Calculated properties

1. Mn2GaAlSn2 (space group P4mm), spins alternating (110) planes: GGA-PBE electronic DOS in a window of about ±0.4 eV centered on the Fermi energy 0.657 states/eV per atom, largest on-site spin moment 2.417 Bohr magnetons, energy relative to the FM-initialized state 63.22 meV per Mn atom
2. triclinic W2NCl8 (space group P-1), +2% biaxial strain in the (001) plane: r2SCAN+rVV10 (remark: doubtful) electronic DOS in a window of about ±0.4 eV centered on the Fermi energy 0.384 states/eV per atom
3. monoclinic Mo3TiGe8 (space group Pm): MS2 electronic DOS in a window of about ±0.4 eV centered on the Fermi energy 0.356 states/eV per atom
4. orthorhombic PtRu5 (space group Pmmn), +0.75% biaxial strain in the (001) plane: SCAN electronic DOS in a window of about ±0.4 eV centered on the Fermi energy 0.911 states/eV per atom
5. ZrCo6Ge3Si3 (space group P-6m2), +0.8% uniaxial strain along [1-100]: GGA-PBEsol electronic DOS in a window of about ±0.4 eV centered on the Fermi energy 0.692 states/eV per atom, energy relative to the unstrained structure 0.676 meV per atom, uniaxial tensile stress (negative in compression) 2.385 GPa
6. hexagonal VNbTaN3 (space group P-6m2), P-6m2 order with 14% unlike pairs: DFT-LDA electronic DOS in a window of about ±0.4 eV centered on the Fermi energy 0.146 states/eV per atom, ΔE relative to the P3m1 configuration -0.438 meV per atom
7. Ta8N5 (space group P4/mmm): MS2 electronic DOS in a window of about ±0.4 eV centered on the Fermi energy 0.519 states/eV per atom
8. TaVO5 (space group Cmmm), at 3 GPa: GGA-PBEsol electronic DOS in a window of about ±0.4 eV centered on the Fermi energy 0.138 states/eV per atom